{"compound": "Gd-doped polar orthorhombic Hf₀.₅Zr₀.₅O₂ (Pca2₁) with Gd on 6.25% of cation sites and charge-compensating vacancies on 1.56% of O sites", "system": "(001) film, in-plane biaxial strain -1%, a single quasi-random Hf₁₅Zr₁₅Gd₂O₆₃ configuration", "method": "r²SCAN+rVV10", "⟨Z*⟩ of Gd [e]": 4.05, "⟨Z*⟩ of Hf [e]": 5.22, "⟨Z*⟩ of Zr [e]": 5.30, "⟨Z*⟩ of O [e]": -2.63}
{"compound": "monoclinic HfO2", "space_group": "P21/c", "system": "C on O's site next to interstitial F, charge 0, spin 1/2, on the O site with 3 Hf at a mean 2.08 Å, about C1 symmetry, nucleus: Hf with 7 O at 2.09 to 2.27 Å and 1 C at 2.21 Å, 2.21 Å from the atom with the most spin", "method": "DFT-HSE06", "remark": "a lower, rearranged state exists", "site spin magnetisation (Voronoi-cell integration) [electrons]": -0.013, "net s-electron spin within the atom's projector augmented-wave sphere [electrons]": -0.001, "p-projected spin magnetization within the atom's PAW sphere [electrons]": -0.001, "d contribution to the site's PAW-sphere spin magnetisation [electrons]": -0.013}
{"compound": "bare α-Al₂O₃ (0001) substrate", "system": "C atom (bonded to 2 H, N and C; one of 4 alike) of intact adsorbed Hf(NEtMe)4, adsorbed at an areal density of 0.73/nm²", "method": "r²SCAN on r²SCAN+rVV10 geometries", "ground-state partial charge on C from Bader analysis [e]": 0.28, "Bader charge of C with the core hole (hole charge included) [e]": -0.78, "extra electrons in the adsorbate's Bader volumes with the core hole relative to the ground state (overestimate of charge transfer)": 0.12, "difference between the highest and lowest initial-state C 1s shifts of like atoms [eV]": 0.16}
{"compound": "a-Si₃N₄ with 4.3 NH₂/nm² and 4.3 NH/nm²", "system": "reaction Ru(dmbd)(CO)3 → RuC9H10O3(NH2)* (in which the surface's Si-N bond parts, with what it took from the surface in brackets; Ru(dmbd)(CO)3 = tricarbonyl(2,3-dimethylbutadiene)ruthenium) at a full inhibitor layer of acetylacetone (enol) (bound by Hacac + NH2* → C5H7O2* + NH3; 3.4 per nm²), 10 Pa gas pressure, 1.16 nm² cell", "method": "transition-state theory on HSE06-D3(BJ)//r²SCAN+rVV10", "remark": "not checked against measurements; from a constrained structure, not a true saddle; its edge-sharing tetrahedra may be unusually reactive; one patch of a glass that a learned potential made; other bonds change too; the final products' energy is unknown; the slab has a lower form; with estimated vibrations", "log10(net TOF / s⁻¹) at 150 °C, without competing reactions": -47.4, "log10(net TOF / s⁻¹) at 250 °C, without competing reactions": -38.9, "log10(net TOF / s⁻¹) at 350 °C, without competing reactions": -33.2}